Simulation summary

Q: What does PBEsol on HSE06 geometries give for an Y–H defect pair (Y_Hf–H_i) in HfZrO4 (Pc, #7) (polar orthorhombic phase, Hf and Zr in alternate (001) planes, charge -1, spin 1/2, about C1 symmetry, nucleus: O with 1 H at 1.02 Å, 1 Hf at 2.11 Å, 1 Zr at 2.24 Å and 1 Y at 2.38 Å, 3.44 Å from the atom with the most spin) (remark: this charge is never the stable one)?
A: The isotropic hyperfine parameter a for ¹⁷O is -77.6 MHz, the axial component of the ¹⁷O hyperfine tensor, (A∥ − A_iso)/2 is -9.86 MHz, the electric quadrupole interaction constant eQV_zz/h of O-17 is -5.90 MHz and the integrated spin magnetization in the atom's Voronoi volume is 0.063 electrons.

Q: What does LAK on r2SCAN geometries give for a Zn atom (bonded to 4 O; 3.94 Å from the defect) at interstitial H (charge +1; as a hydroxyl; nearest metals Ga at 2.4 Å, Zn at 2.4 Å, Ga at 2.7 Å, Ga at 2.7 Å and Zn at 2.9 Å) in a-GaZnO (Ga:Zn = 1:1) (remark: such values missed their lab check; a learned potential made the glass; includes a lasting rearrangement of the glass)?
A: The ⁶⁷Zn NMR quadrupolar coupling parameter C_Q is 25.4 MHz.

Q: What does RPBE//rev-vdW-DF2 give for H abstraction from one dmpd ligand, Ru(dmpd)2* → Ru(CH3C(CH)CHC(CH2)CH3)(dmpd)* + H*, on CO-covered Ru(0001) (7.5 nm⁻²) (1.59 nm² cell, dmpd: 2,4-dimethylpentadienyl)?
A: The ΔE_TS relative to the clean surface (gas-phase reference for both) is 2.38 eV.

Task: estimate the HSE06 result for F on N's site with added H near the interface of Si3N4 on the polar faces of GaN (1.2 Å inside GaN from interface 1, Si3N4/GaN on the (0001) Ga face) (remark: one site in one model; shallow levels aren't counted; its depth differs with its charge).
Answer: q(E_F = E_VBM), GaN 3 e and q (E_F at GaN CBM) 1 e

Q: What does optB88-vdW//rev-vdW-DF2 give for the reaction Ni(CH2CHCH2)(Cp)* → Ni(CH2CHCH2)* + (Cp)* on Si-terminated NiSi2(111) precovered with 5.2 CH3 per nm² (1.15 nm² cell) (remark: the same calculation in rev-vdW-DF2 missed its lab check on clean surfaces' barriers; DFT didn't follow the whole path; the clean surface's value is doubtful; it binds differently on the clean surface)?
A: The ΔE_TS relative to the clean surface (gas-phase reference for both) is 1.21 eV.

Q: What does optB88-vdW//rev-vdW-DF2 give for the surface reaction SiH3Cl* → SiH3* + Cl* on silicon-terminated NbSi2(10-12) precovered with 7.8 CH3/nm² (simulation cell of 1.53 nm² in the surface plane) (remark: the same calculation in rev-vdW-DF2 missed its lab check on clean surfaces' barriers; the surface itself rearranges; the layer rearranges into a higher form than its reference, and a lower one may exist; the barrier may be too high, as the path starts above the reactants' lowest state; may include a further rebuilding of the surface; the barrier may be too low, as DFT didn't follow the whole path)?
A: The transition-state energy relative to the adsorbed reactant is 0.78 eV and the activation barrier for the back reaction starting from separately adsorbed products is 1.34 eV.

Q: What does r2SCAN+rVV10 give for the reaction O-H* + SiH3(NiPr2) → O-SiH3* + HNiPr2 (first ligand exchange) on hydroxylated monoclinic HfO2(001), with 7.6 bridging OH per nm² (1.06 nm² cell) (remark: this method missed its lab check on barriers; other bonds change too)?
A: The activation energy barrier relative to an intermediate state is 0.31 eV, the barrier height measured from the separated reactants is -1.01 eV, the reverse energy barrier from the product state before desorption is 0.62 eV and the overall E_a (max. rise from any state to a later state, incl. desorption) is 0.78 eV.

Q: What does HSE06 at r2SCAN's lattice give for a B–Hf defect pair (BAl–HfAl) in AlN (charge state -1, C1 symmetry) (remark: the ground state's spin is unsure)?
A: The ⟨d(B–N)⟩ over 3 N neighbors of the defect B is 1.649 angstrom.

Q: What does PBEsol give for Sc at a Σ17(530)[001] STGB of bcc Mo (one solute per 0.87 nm² of boundary area) (remark: only its sign in r2SCAN was checked against measurements)?
A: The Rice-Wang ΔW_sep per solute, most favorable free-surface site on either side of the fracture (< 0 embrittling) is -1.30 eV.

Task: estimate the r2SCAN+rVV10 result for O replacing S (OS) in Ge4SeS3 (P-1, #2) (chemically ordered alloy, 2i site, 3 Ge neighbors, mean bond length 2.43 Å).
Answer: closest oxygen–germanium distance, charge state -2 1.86 angstrom and off-centre displacement of the O atom at charge -2 0.68 angstrom

Task: estimate the ωB97M-V//r2SCAN+rVV10 result for the reaction Zn* + 2 F* + SiBr4(g) → ZnFBr(g) + SiFBr3(g) at the added Zn atom (originally bonded to 5 F) on ZnF2(110) plus one ZnF2 unit (lateral cell area of 1.65 nm²) (remark: r2SCAN+rVV10 missed its lab check on which materials etch).
Answer: overall ΔE per removed atom 1.00 eV

Q: What does LC-ωPBE-D3(BJ)/SMD//B3LYP-D4 give for F⁻-induced Ge–O bond scission in the GeO2 model cluster Ge(OH)3-OGe(OH)3 in water (associative path, 1 extra explicit water, 1 M etchant) (remark: this method missed its lab check; the change with temperature is unreliable; with so few waters the barrier may be far off)?
A: The base-10 logarithm of the per-bond Eyring rate in s⁻¹ at 80 °C and an etchant concentration of 1 mol L⁻¹ is 3.8.

Task: estimate the r2SCAN+rVV10 result for a top Ti atom (originally bonded to 5 O) carrying 2 dmae (the surface has 2 H on its O atoms; dmae = 2-dimethylaminoethoxide) on unmodified anatase TiO2(101) (lateral cell area of 1.55 nm²) (remark: crowded by its periodic images).
Answer: q_Bader(Ti) 2.36 e, sum of the Bader charges of the ligands -0.92 e, displacement of the Ti atom away from the surface 0.34 angstrom, smallest bond length linking the titanium atom to the surface 1.96 angstrom and number of remaining Ti–surface bonds 4

Q: What does r2SCAN on HSE06 geometries give for Ag replacing Si (AgSi) in 4H-SiC (P6_3mc, #186) (4H polytype, charge -2, spin 1/2, on the hexagonal site of Si, about C1 symmetry, nucleus: C with 3 Si at 1.81 to 1.84 Å and 1 Ag at 2.15 Å, with the most spin) (remark: in a test radical the isotropic part was over 25% off the all-electron value)?
A: The A_iso(¹³C) is 52.1 MHz and the ¹³C anisotropic hyperfine parameter b (A∥ = a + 2b) is 30.1 MHz.

Q: What does all-electron r2SCAN ΔSCF on r2SCAN+rVV10 geometries give for a Br atom (bonded to Br; one of 2 alike) of gaseous bromine (Br2) (isolated gas-phase molecule)?
A: The Br 3d5/2 XPS chemical shift referenced to the Br atom bonded to H in the free HBr molecule is 0.10 eV.

Q: What does PBEsol on r2SCAN geometries give for Ru interstitial in a-In2O3 (in charge state -1, E_F = (E_VBM + E_CBM)/2, averaged over the most favourable site per cell) (remark: not checked against measurements; a learned potential made the glass; charge or spin leaves the guest in some cells)?
A: The E_sol vs. bulk Ru is 2.29 eV.

Task: estimate the r2SCAN+rVV10//rev-vdW-DF2 result for CH2CHCCH* dissociation to CHCHCCH* + H* at the (100) surface of iridium (remark: not checked against measurements).
Answer: ΔE_r (each adsorbed species calculated separately) -0.42 eV

Q: What does r2SCAN+rVV10 give for the reaction Sn-O + HCl → Sn-Cl + H-O of one molecule with one Sn-O bond in glassy SnO2 (one representative bond, d(Sn–O) = 2.22 Å, forming ∠Sn–O–Sn = 113° and 139°, attacked Sn bound to 7 O, leaving O to 3 Sn) (remark: this method missed its lab check on reaction energies; a learned potential made the glass; other bonds change too; the search is unsure in glasses with a metal; the molecule falls apart with no barrier; the attacked bond doesn't fully break)?
A: The G(products) − G(reactants) at 25 °C with each gas at 1 bar is 2.74 eV, the G(products) − G(reactants) at 400 °C with each gas at 1 bar is 3.37 eV and the G(products) − G(reactants) at 900 °C with each gas at 1 bar is 4.18 eV.

Q: What does HSE06 give for I replacing Se (ISe) in MgZn3Se4 (P-43m, #215) (ordered structure, atoms exchanged with the bulk elements) (remark: not checked against measurements)?
A: The defect formation energy E^f for a mid-gap Fermi level is 0.72 eV, the most stable charge state with the Fermi level at midgap is 1 e and the formation energy (charge +1, Fermi level at VBM) is -0.60 eV.

Task: estimate the HSE06 ΔSCF on r2SCAN geometries result for a Be–S defect pair (BeGa–SAs) in CuAu-I ordered InGaAs2 (In and Ga in alternate (001) planes (the real alloy is mostly random), charge 0, atom: S with 1 Be at 2.31 Å, 1 Ga at 2.51 Å and 2 In at 2.64 Å, part of the defect) (remark: such values missed their lab check, which had only other elements; one k-point can split like atoms by about 0.3 eV).
Answer: S 2p core-level binding energy shift relative to substitutional S on the As site in charge state +1 -0.25 eV

Q: What does r2SCAN give for interstitial O near the interface of SiO2 on 4H-SiC(11-20) (1.7 Å into the amorphous SiO2 from interface 1, bonded to 1 O + 1 Si at charge 0, bonded to 2 Si at charge -2) (remark: one site in one model; shallow levels aren't counted; its rebonding leaves an atom further out short of a bond; its depth differs with its charge)?
A: The equilibrium charge state for E_F = E_VBM of 4H-SiC is -1 e and the thermodynamically stable charge state with the Fermi level at the 4H-SiC CBM is -2 e.

Q: What does LC-ωPBE-D3(BJ)/SMD//B3LYP-D4 give for the aqueous oxidation of the Si-Si bond of Si(SiH3)3-SiH3 (a cluster model of silicon) by peracetic acid with HF (3 further explicit waters, etchant at 1 mol/L, its parts already together, an alternative to the lowest path found, one-step oxidation) (remark: this method missed its lab check; a structure keeps a stray imaginary mode)?
A: The largest free energy barrier at 25 °C measured from the reactants or any preceding minimum is 133.3 kJ mol⁻¹.

Task: estimate the HSE06 on r2SCAN geometries result for an O atom (bonded to 3 Ga; 3.67 Å from the defect) at interstitial H (charge -1; as a hydroxyl; nearest metals Ga at 2.5 Å, Ga at 2.5 Å, Ga at 2.5 Å, Zn at 2.6 Å and Ga at 3.2 Å) in a-GaZnO (Ga:Zn = 5:1) (remark: such values missed their lab check; a learned potential made the glass; metals trap two of the electrons).
Answer: ¹⁷O quadrupolar coupling constant C_Q 4.93 MHz

Q: What does r2SCAN+rVV10 give for the reaction SnH3* → SnH2* + H* (decomposition of an adsorbed fragment; the group's H moves to a surface Si atom that is three or more bonds from its site, and its Sn atom bonds to a surface Si atom that is two bonds from its site) at the two atoms of one dimer (Si-SnH3 and Si-H) on otherwise clean Si(001)-2×1 (2.36 nm² cell) (remark: not checked against measurements)?
A: The reaction energy to the product, at the best site found is -1.43 eV.